Computed values

[GGA-PBE] LaRh3Ga2 (P6/mmm), +2% biaxial strain in (0001), no Poisson relaxation (remark: doubtful: the k-mesh, or the interpolation on it, may be too coarse): density of electronic states g(E) within roughly 0.2 eV on either side of the Fermi level = 0.570 states/eV per atom
[LDA] Ti2ZrMoSi4 (Pm): density of electronic states g(E) within roughly 0.2 eV on either side of the Fermi level = 0.577 states/eV per atom
[AM05] iron monoantimonide (P63/mmc): density of electronic states g(E) within roughly 0.2 eV on either side of the Fermi level = 1.012 states/eV per atom, average Fermi velocity = 2.871 10⁵ m/s, spin polarisation in the vicinity of the Fermi level = -45.08 %, maximum local spin moment = 1.375 Bohr magnetons
[GGA-PBE] TaMoN2 (P-3m1): density of electronic states g(E) within roughly 0.2 eV on either side of the Fermi level = 0.408 states/eV per atom, average Fermi velocity = 6.025 10⁵ m/s
[r2SCAN+rVV10] Fe4Co3Pd (Im-3m), in the Fe4Co3Ni lattice: density of electronic states g(E) within roughly 0.2 eV on either side of the Fermi level = 0.702 states/eV per atom, spin polarisation in the vicinity of the Fermi level = -64.15 %, maximum local spin moment = 3.089 Bohr magnetons
[r2SCAN+rVV10] Ca4SnAs (I4mm): density of electronic states g(E) within roughly 0.2 eV on either side of the Fermi level = 0.900 states/eV per atom
[GGA-PBEsol] TiVCN (P4/mmm), +3% uniaxial strain along [001], other dimensions held: density of electronic states g(E) within roughly 0.2 eV on either side of the Fermi level = 0.555 states/eV per atom, average Fermi velocity = 4.702 10⁵ m/s, uniaxial stress σ (positive in tension) = 18.03 GPa
[GGA-PBEsol] Ru2IrNi2Al5 (P4mm): density of electronic states g(E) within roughly 0.2 eV on either side of the Fermi level = 0.452 states/eV per atom
[GGA-PBEsol] CoRhNi2Cu2 (Pmm2): density of electronic states g(E) within roughly 0.2 eV on either side of the Fermi level = 1.269 states/eV per atom, spin polarisation in the vicinity of the Fermi level = -57.93 %, maximum local spin moment = 1.705 Bohr magnetons
[LAK] Sr2TiZrSe6 (P4/mmm): density of electronic states g(E) within roughly 0.2 eV on either side of the Fermi level = 0.156 states/eV per atom
[rev-vdW-DF2] Y6ZnGaC2 (Fm-3m): density of electronic states g(E) within roughly 0.2 eV on either side of the Fermi level = 1.168 states/eV per atom
[SCAN] elemental ruthenium: density of electronic states g(E) within roughly 0.2 eV on either side of the Fermi level = 0.747 states/eV per atom
[rev-vdW-DF2] AlPN2 (Pmma): density of electronic states g(E) within roughly 0.2 eV on either side of the Fermi level = 0.265 states/eV per atom
[r²SCAN] ordered Si0.5Sn0.5 (I-4m2): density of electronic states g(E) within roughly 0.2 eV on either side of the Fermi level = 0.386 states/eV per atom, average Fermi velocity = 12.67 10⁵ m/s
[GGA-PBE] GeScSbSe2Te2 (I-4m2), uniaxial strain ∥ [001]: +1.2% (remark: doubtful): density of electronic states g(E) within roughly 0.2 eV on either side of the Fermi level = 0.170 states/eV per atom
[WC] TiNbC2 (P4/mmm): density of electronic states g(E) within roughly 0.2 eV on either side of the Fermi level = 0.317 states/eV per atom, average Fermi velocity = 6.300 10⁵ m/s
[GGA-PBEsol] AuAg3In (R3m), biaxially strained by -3% in the (0001) plane: density of electronic states g(E) within roughly 0.2 eV on either side of the Fermi level = 0.269 states/eV per atom, average of the two in-plane principal stresses (tension taken as positive) = -6.046 GPa
[GGA-PBEsol] LiPbH3 (Pm-3m): density of electronic states g(E) within roughly 0.2 eV on either side of the Fermi level = 0.149 states/eV per atom, G_VRH = 22.71 GPa, aggregate Young's modulus Y (VRH) = 58.58 GPa, stiffness matrix element C11 = 62.81 GPa, stiffness matrix element C12 = 38.33 GPa, stiffness matrix element C44 = 34.31 GPa
[GGA-PBE] platinum, under 16 GPa: density of electronic states g(E) within roughly 0.2 eV on either side of the Fermi level = 1.701 states/eV per atom, average Fermi velocity = 4.493 10⁵ m/s
[GGA-PBE] Ag2CoSn (Fm-3m): density of electronic states g(E) within roughly 0.2 eV on either side of the Fermi level = 1.033 states/eV per atom, average Fermi velocity = 2.868 10⁵ m/s, spin polarisation in the vicinity of the Fermi level = -67.81 %, maximum local spin moment = 1.461 Bohr magnetons
[GGA-PBE] CrTe2, sheet, +2% uniaxial strain in its plane, at right angles to a shortest lattice vector: density of electronic states g(E) within roughly 0.2 eV on either side of the Fermi level = 0.556 states/eV per atom, spin polarisation in the vicinity of the Fermi level = 64.23 %, maximum local spin moment = 2.904 Bohr magnetons
[GFN1-xTB (tight binding)] Ge2SiC (P-4m2), biaxially strained by +1% in the (001) plane: density of electronic states g(E) within roughly 0.2 eV on either side of the Fermi level = 0.085 states/eV per atom, elastic strain energy = 1.706 meV per atom, average of the two in-plane principal stresses (tension taken as positive) = 1.529 GPa
[PW91] MnCoNi6 (P4/mmm): density of electronic states g(E) within roughly 0.2 eV on either side of the Fermi level = 1.089 states/eV per atom, spin polarisation in the vicinity of the Fermi level = -64.89 %, maximum local spin moment = 3.371 Bohr magnetons
[r²SCAN] AuCu3-type YIn3 (Pm-3m): density of electronic states g(E) within roughly 0.2 eV on either side of the Fermi level = 0.421 states/eV per atom, G_VRH = 28.79 GPa, aggregate Young's modulus Y (VRH) = 74.54 GPa, stiffness matrix element C11 = 98.13 GPa, stiffness matrix element C12 = 41.55 GPa, stiffness matrix element C44 = 29.13 GPa